DFT results

Formula & System & Method & Remark & Result \\
\hline
low-density amorphous InGaZnO$_{4}$ (4.75 g/cm³) & Ga atom (bonded to 4 O; 3.88 Å from the defect) at an O vacancy holding one H (charge +1; as H on metal; the missing O was bonded to 2 Ga and 1 Zn; nearest metals Zn at 2.0 Å, Ga at 2.5 Å, Ga at 3.3 Å, In at 3.6 Å and In at 3.7 Å) & r²SCAN & such values missed their lab check; a learned potential made the glass; includes a lasting rearrangement of the glass; the sign means little, as η is near 1 & ⁷¹Ga QCC (C_Q) 21.2 MHz; EFG asymmetry parameter η 0.98 \\
amorphous In-Ga-Zn oxide (In:Ga:Zn = 2:2:1) & Ga atom (bonded to 4 O at 1.84 to 1.89 Å), defect-free, quenched sample 8 & LAK on r²SCAN geometries & such values missed their lab check; a learned potential made the glass; the sign means little, as η is near 1 & ⁷¹Ga QCC (C_Q) 16.1 MHz \\
amorphous Ga2O3 & Ga atom (bonded to 5 O at 1.85 to 1.98 Å), defect-free, quenched sample 2 & HSE06 on r²SCAN geometries & such values missed their lab check; a learned potential made the glass & ⁷¹Ga QCC (C_Q) -6.6 MHz \\
non-crystalline Ga-Zn oxide of metal composition Ga:Zn = 5:1 & Ga atom (bonded to 5 O at 1.84 to 2.25 Å), quenched sample no. 1, free of defects & HSE06 on r²SCAN geometries & such values missed their lab check; a learned potential made the glass & ⁷¹Ga QCC (C_Q) 17.4 MHz \\